Calculated properties

Task: estimate the HSE06 ΔSCF on r²SCAN geometries result for a Bi_Si-Bi_Si pair in diamond cubic Si (charge 0, atom: Si with 3 Si at 2.32 to 2.36 Å and 1 Bi at 2.60 Å, 2.6 Å from the defect) (remark: such values missed their lab check; one k-point can split like atoms by about 0.3 eV; the frozen core may make Si's shifts 10 to 20% too large).
Answer: binding-energy shift of the Si 2p photoemission peak from its position in the defect-free material -0.10 eV

Task: estimate the PBEsol ΔSCF on HSE06 geometries result for a Si atom (bonded to 3 O at 1.63 to 1.67 Å and 1 Si at 2.48 Å; 1.3 Å from the defect's centre; 5.3 Å into the amorphous SiO2 from the other interface) at an O vacancy (charge 0; 5.1 Å into the amorphous SiO2 from the interface) in a stack of layer of SiO2 on top of Si3N4 (remark: atoms' shifts narrowly missed their lab check; one small model of the interface; the frozen core made Si's shifts 12% too large in test molecules; includes this model's interface dipole).
Answer: ΔBE(Si 2p) vs. the interior mean of defect-free amorphous Si3N4 1.06 eV, ΔE_init(Si 2p) relative to the mean binding energy inside defect-free a-Si3N4 0.60 eV and core-hole relaxation contribution to the Si 2p chemical shift vs. the defect-free a-Si3N4 interior average 0.46 eV

Q: What does HSE06 ΔSCF give for a Si atom (bonded to 1 F at 1.58 Å, 2 O at 1.64 to 1.66 Å and 1 N at 1.76 Å; bonded to the added F; 2.4 Å into the amorphous Si4O5N2 from the interface) at an O vacancy with added F (charge -1; 2.1 Å into the amorphous Si4O5N2 from the interface) in a stack of (001)Si/Si4O5N2 structure (remark: atoms' shifts narrowly missed their lab check; one small model of the interface; the frozen core made Si's shifts 12% too large in test molecules; includes this model's interface dipole)?
A: The silicon 2p core-electron binding energy relative to its average inside the Si with the defect absent is 3.88 eV.

Task: estimate the HSE06 ΔSCF on r²SCAN geometries result for a N_O-F_O pair in zircon-type ZrSiO4 (charge 0, atom: Si with 2 O at 1.61 Å, 1 N at 1.62 Å and 1 F at 1.71 Å, 1.6 Å from the defect) (remark: such values missed their lab check; the frozen core may make Si's shifts 10 to 20% too large).
Answer: binding-energy shift of the Si 2p photoemission peak from its position in the defect-free material -0.04 eV

Q: What does HSE06 ΔSCF give for a Si atom (bonded to 4 N at 1.68 to 1.89 Å; 3.3 Å from the defect's centre; 5.0 Å into the amorphous Si3N4 from the interface at the N face (000-1) of Al0.25Ga0.75N) at an N vacancy (charge +3; 3.7 Å into the amorphous Si3N4 from the interface at the N face (000-1) of Al0.25Ga0.75N) in a stack of Si3N4/Al0.25Ga0.75N (polar faces) (remark: atoms' shifts narrowly missed their lab check; one small model of the interface; includes a wider rearrangement of the stack; atoms move off their sites; a bond of the stack has broken; the frozen core made Si's shifts 12% too large in test molecules)?
A: The ΔBE(Si 2p) vs. the interior mean of defect-free amorphous Si3N4 is 1.79 eV.

Q: What does r²SCAN ΔSCF give for a Si_Ga-Li_Ga pair in wurtzite GaN (space group P63mc, hexagonal) (charge -1, atom: Si with 4 N at 1.72 to 1.80 Å, part of the defect) (remark: such values missed their lab check; the frozen core may make Si's shifts 10 to 20% too large)?
A: The ΔEB(Si 2p) relative to Si_Ga (q = +1) is -1.01 eV, the initial-state component of the Si 2p XPS chemical shift, referenced to silicon substituting for gallium in the +1 charge state is -1.03 eV and the core-hole screening contribution to the Si 2p binding-energy shift with respect to substitutional Si_Ga with charge +1 is 0.02 eV.

Q: What does HSE06 ΔSCF on HSE06+D3(BJ) geometries give for a Si atom (bonded to 3 O at 1.61 to 1.65 Å and 1 Si at 2.43 Å; 1.4 Å from the defect's centre; 7.1 Å into the amorphous SiO2 from the other interface) at an O vacancy (charge 0; 7.6 Å into the amorphous SiO2 from the interface) in a stack of amorphous SiO2 on monolayer MoS2 (remark: atoms' shifts narrowly missed their lab check; one small model of the interface; the frozen core made Si's shifts 12% too large in test molecules)?
A: The Si 2p binding energy shift with respect to the same atom without the defect is -0.69 eV.

Task: estimate the r²SCAN ΔSCF on HSE06 geometries result for a Si atom (bonded to 1 H at 1.43 Å and 3 O at 1.61 to 1.63 Å; bonded to the added H; 1.5 Å into the amorphous SiO2 from the interface) at interstitial H (charge -1; 2.4 Å into the amorphous SiO2 from the interface) in a stack of nitrided SiO2 film on a 4H-SiC(11-20) substrate (remark: atoms' shifts narrowly missed their lab check; one small model of the interface; the frozen core made Si's shifts 12% too large in test molecules).
Answer: Si 2p binding energy shift with respect to the same atom without the defect -0.60 eV

Task: estimate the r²SCAN ΔSCF on HSE06 geometries result for a Si atom (bonded to 4 O at 1.61 to 1.67 Å; 4.1 Å from the defect's centre; 1.2 Å into the amorphous SiO2 from the interface) at an O vacancy with added N (charge +5; 0.9 Å into the amorphous InGaZnO4 from the interface) in a stack of SiO2 on InGaZnO4 (both amorphous) (remark: atoms' shifts narrowly missed their lab check; one small model of the interface; includes a wider rearrangement of the stack; an unsure alignment; atoms move off their sites; the frozen core made Si's shifts 12% too large in test molecules).
Answer: Si 2p binding energy shift with respect to the same atom without the defect 1.39 eV

Q: What does r²SCAN ΔSCF on HSE06 geometries give for a Si atom (bonded to 1 H at 1.46 Å and 3 O at 1.60 to 1.62 Å; bonded to the added H; 2.7 Å into the amorphous SiO2 from the interface) at interstitial H (charge -1; 4.1 Å into the amorphous SiO2 from the interface) in a stack of layer of (001)-oriented m-HfO2 with an amorphous SiO2 underlayer (remark: atoms' shifts narrowly missed their lab check; one small model of the interface; the frozen core made Si's shifts 12% too large in test molecules)?
A: The ΔBE(Si 2p) vs. the interior mean of defect-free amorphous SiO2 is -1.25 eV.

Task: estimate the PBEsol ΔSCF on HSE06 geometries result for a Si atom (bonded to 4 N at 1.69 to 1.81 Å; 1.7 Å from the defect's centre; 3.0 Å into the amorphous Si3N4 from the interface at the N face (000-1) of GaN) at an N vacancy (charge +3; 4.0 Å into the amorphous Si3N4 from the interface at the N face (000-1) of GaN) in a stack of Si3N4 on the polar faces of GaN (remark: atoms' shifts narrowly missed their lab check; one small model of the interface; the frozen core made Si's shifts 12% too large in test molecules).
Answer: ΔBE(Si 2p) vs. the interior mean of defect-free amorphous Si3N4 1.00 eV, ΔE_init(Si 2p) relative to the mean binding energy inside defect-free a-Si3N4 1.04 eV and core-hole relaxation contribution to the Si 2p chemical shift vs. the defect-free a-Si3N4 interior average -0.04 eV

Q: What does HSE06 ΔSCF give for a Si atom (bonded to 3 O at 1.62 to 1.67 Å and 1 Si at 2.50 Å; 1.4 Å from the defect's centre; 2.4 Å into the amorphous SiO2 from the Si0.5Ge0.5/SiO2 interface at the channel's upper face) at an O vacancy (charge 0; 2.3 Å into the amorphous SiO2 from the Si0.5Ge0.5/SiO2 interface at the channel's upper face) in a stack of Si0.5Ge0.5(001) channel strained to Si with HfO2/SiO2 as gate dielectric (remark: atoms' shifts narrowly missed their lab check; one small model of the interface; the alloy is an ordered stand-in; the frozen core made Si's shifts 12% too large in test molecules; includes this model's interface dipole)?
A: The Si 2p binding energy minus its average over interior sites of the Si0.5Ge0.5 without the defect is 3.13 eV.